Calculations on Ce2N2Se [P63/mmc] with r2SCAN yield a mean electron effective mass of 4.50 electron masses.